| Crystal | Functional | Remark | Result |
|---|---|---|---|
| interstitial F in non-crystalline Ga-Zn oxide of metal ratio Ga:Zn = 2:1 | HSE06 (relaxed in HSE06) | a learned potential made the glass; not checked against measurements; a lower hop is often missed; one hop doesn't show how mobile it is | SD of the lowest hop barrier over sites, F hopping at charge -1 0.35 eV |
| single H substituting for one O in amorphous Sn–Zn oxide of composition Sn:Zn = 1:2 | HISS | a learned potential made the glass; not checked against measurements | standard deviation among sites of the lowest single-hop barrier for hydrogen hopping from a metal to a hydroxyl, charge state +1 0.27 eV; σ of the lowest single-hop E_m over sites (H transfer from metal to metal, charge +1) 0.61 eV |
| interstitial Cl in amorphous In-Ga-Zn oxide (In:Ga:Zn = 1:3:2) | HISS | a learned potential made the glass; not checked against measurements; a lower hop is often missed; one hop doesn't show how mobile it is | SD of the lowest hop barrier over sites, Cl hopping at charge -1 0.71 eV |
| an O vacancy in amorphous In-Ga-Zn oxide (In:Ga:Zn = 1:4:1) | DD-PBE0 | a learned potential made the glass; not checked against measurements | SD over sites of the lowest one-hop vacancy diffusion barrier, charge state +2 0.27 eV |
| O interstitial in 4:1:1 (In:Ga:Zn) amorphous In-Ga-Zn oxide | DD-PBE0 | a learned potential made the glass; not checked against measurements; it may sooner change its charge at most sites; a lower hop is often missed | standard deviation over sites of the lowest single-hop barrier (charge -2, the spare oxide ion moves on) 0.41 eV; standard deviation over sites of the lowest single-hop barrier (charge 0, the O-O bond passes to another pair of O) 0.18 eV |
| one Cl atom replacing one O atom in a-InGaZnO4 cooled at a rate of 270 K ps⁻¹ | DD-PBE0 | a learned potential made the glass; not checked against measurements; a lower hop is often missed; one hop doesn't show how mobile it is; the sites that gave a value needn't be typical | SD of the lowest hop barrier over sites, Cl hopping at charge +1 0.78 eV |
| interstitial H in amorphous In-La oxide (In:La = 5:1) | r²SCAN | a learned potential made the glass; not checked against measurements | σ over sites of the lowest single-hop barrier, proton hopping to another O, charge +1 0.30 eV; σ of the lowest single-hop E_m over sites (H transfer from metal to metal, charge -1) 0.21 eV |
| interstitial H in non-crystalline In-W oxide of metal ratio In:W = 14:1 | r²SCAN | a learned potential made the glass; not checked against measurements; in r2SCAN it would probably ionise first at most sites | σ of the lowest single-hop E_m over sites (H transfer from metal to metal, charge -1) 0.36 eV |
| Cl_O in amorphous In-Ga oxide (In:Ga = 3:1) | DD-PBE0 | a learned potential made the glass; not checked against measurements; a lower hop is often missed; one hop doesn't show how mobile it is | SD of the lowest hop barrier over sites, Cl hopping at charge +1 0.50 eV |
| interstitial O in non-crystalline Ga-Zn oxide of metal ratio Ga:Zn = 1:2 | HISS | a learned potential made the glass; not checked against measurements; it may sooner change its charge at some sites; a lower hop is often missed | standard deviation over sites of the lowest single-hop barrier (charge -2, the spare oxide ion moves on) 0.46 eV |
| F on O's site in amorphous In-Ga oxide (In:Ga = 1:2) | DD-PBE0 | a learned potential made the glass; not checked against measurements; a lower hop is often missed; one hop doesn't show how mobile it is; the sites that gave a value needn't be typical | SD of the lowest hop barrier over sites, F hopping at charge +1 0.74 eV |
| interstitial F in amorphous In-Ga-Zn oxide (In:Ga:Zn = 1:2:1) | DD-PBE0 | a learned potential made the glass; not checked against measurements; a lower hop is often missed; one hop doesn't show how mobile it is | SD of the lowest hop barrier over sites, F hopping at charge -1 0.35 eV |
| interstitial H in non-crystalline In-Sc oxide of metal ratio In:Sc = 5:1 | r²SCAN | a learned potential made the glass; not checked against measurements | σ over sites of the lowest single-hop barrier, proton hopping to another O, charge +1 0.26 eV |
| interstitial F in non-crystalline In-Ga oxide of metal ratio In:Ga = 1:5 | DD-PBE0 | a learned potential made the glass; not checked against measurements; a lower hop is often missed; one hop doesn't show how mobile it is | SD of the lowest hop barrier over sites, F hopping at charge -1 0.46 eV |
| interstitial O in amorphous In-Zn oxide (In:Zn = 1:1) | HSE06 (relaxed in HSE06) | a learned potential made the glass; not checked against measurements; it may sooner change its charge at most sites; a lower hop is often missed | standard deviation over sites of the lowest single-hop barrier (charge 0, the O-O bond passes to another pair of O) 0.13 eV |
| V_O in a-In-Ga-Zn-O (In:Ga:Zn = 2:1:3) | HISS | a learned potential made the glass; not checked against measurements | SD over sites of the lowest one-hop vacancy diffusion barrier, charge state +2 0.43 eV |
| interstitial H in non-crystalline In-Al oxide of metal ratio In:Al = 2:1 | HSE06 (relaxed in HSE06) | a learned potential made the glass; not checked against measurements; only 6 of 12 sites gave a value; in r2SCAN it would probably ionise first at most sites; a larger cell would probably lower r2SCAN's barrier at some sites | standard deviation among sites of the lowest single-hop barrier for hydrogen hopping from a metal to a hydroxyl, charge state -1 0.22 eV |
| single H substituting for one O in amorphous In–Ga oxide of composition In:Ga = 2:1 | HSE06 (relaxed in HSE06) | a learned potential made the glass; not checked against measurements; in r2SCAN it would probably ionise first at some sites | standard deviation among sites of the lowest single-hop barrier for hydrogen hopping from a metal to a hydroxyl, charge state +1 0.39 eV |